Q: What does SevenNet-0 (machine-learned potential) give for SrZrSbPO8 (space group Cm)?
A: The lowest zone-centre optic mode frequency (negative when imaginary) is -32.78 cm⁻¹.

Task: estimate the HSE06 result for Pb2SnO4 (space group I4/mmm) (at 3 GPa) (remark: doubtful: two programs disagree under PBEsol).
Answer: absorption edge at α = 10 μm⁻¹ 3.414 eV